Sr₂GaNbO₆ [P4/mmm], shear strain of +3.6% between the [100] and [001] directions | GGA-PBEsol | strain energy E_s 4.554 meV atom⁻¹ | shear component of the stress tensor 3.272 GPa
BC8 silicon, ε_biax = +2% in the (001) plane, all other strains zero | PET-OMAD-S (machine-learned potential) | strain energy E_s 8.800 meV atom⁻¹ | average in-plane stress (tensile positive) 3.743 GPa
zinc orthostannate [Pbam], +0.5% (001) biaxial strain | r²SCAN | strain energy E_s 0.458 meV atom⁻¹ | average in-plane stress (tensile positive) 1.362 GPa
lithium aluminum disulfide [P3m1], +3% (0001) biaxial strain | GGA-PBEsol | strain energy E_s 10.82 meV atom⁻¹ | average in-plane stress (tensile positive) 2.965 GPa
CuAl₃ [R3̄m], +1.5% (112̄0) biaxial strain | PET-OMat-S (machine-learned potential) | strain energy E_s 2.552 meV atom⁻¹ | average in-plane stress (tensile positive) 1.887 GPa
wurtzite zinc(II) selenide [P6₃mc], +1.2% (101̄0) biaxial strain | PET-OMAD-S (machine-learned potential) | strain energy E_s 2.241 meV atom⁻¹ | average in-plane stress (tensile positive) 1.316 GPa
14H-silicon carbide, ε_biax = +1.5% in the (101̄0) plane, all other strains zero | PET-OMat-S (machine-learned potential) | strain energy E_s 7.803 meV atom⁻¹ | average in-plane stress (tensile positive) 7.699 GPa
ordered InTe₀.₅S₀.₅ [Fmmm], +1.6% (001) biaxial strain | r²SCAN | strain energy E_s 2.517 meV atom⁻¹ | average in-plane stress (tensile positive) 0.839 GPa
PbCdSSe [R3m], +1% (112̄0) biaxial strain | PET-OMAD-S (machine-learned potential) | strain energy E_s 1.325 meV atom⁻¹ | average in-plane stress (tensile positive) 0.863 GPa
Sb₂Te₂Se, sheet, +2% in-plane biaxial strain | GGA-PBEsol | strain energy E_s 3.176 meV atom⁻¹ | mean in-plane 2D stress (positive = tensile) 0.636 N/m
bismuth-I, uniaxial strain ∥ [11̄00]: +3%, transverse dimensions constant | PW91 | strain energy E_s 6.664 meV atom⁻¹ | applied uniaxial stress (σ > 0 for tension) 1.848 GPa
huanzalaite (magnesium tungsten oxide), +0.8% (100) biaxial strain | GGA-PBEsol | strain energy E_s 0.928 meV atom⁻¹ | average in-plane stress (tensile positive) 1.965 GPa
InGaZnO4 [R3m], +2% uniaxial strain along [11-20], other dimensions held | MACE-MPA-0 (machine-learned potential) | strain energy E_s 3.294 meV atom⁻¹ | applied uniaxial stress (σ > 0 for tension) 4.268 GPa
zinc-blende gallium antimonide [F4̄3m], uniaxial [111] strain of -1.5% | PET-OMAD-S (machine-learned potential) | strain energy E_s 1.719 meV atom⁻¹ | applied uniaxial stress (σ > 0 for tension) -1.274 GPa
NaCo₅O₃F₅ [Cm], uniaxial [010] strain of -3% | SevenNet-0 (machine-learned potential) (remark: not the ground state) | strain energy E_s 2.149 meV atom⁻¹ | applied uniaxial stress (σ > 0 for tension) -1.829 GPa
Sr₂TiRuO₆ [P4/mmm], uniaxial [100] strain of -3% | SevenNet-l3i5 (machine-learned potential) | strain energy E_s 7.223 meV atom⁻¹ | applied uniaxial stress (σ > 0 for tension) -6.283 GPa